Calculated properties

* Nb2O10TaV (Pm), under 3 GPa pressure: PBE average volume per atom 13.2 A^3/atom
* GeSb2Se4 (I-4m2): AM05 average volume per atom 25.5 A^3/atom
* L12 LuAl3 (Pm-3m): r²SCAN average volume per atom 18.0 A^3/atom
* BiHf2KO6 (Fm-3m): PBEsol average volume per atom 13.6 A^3/atom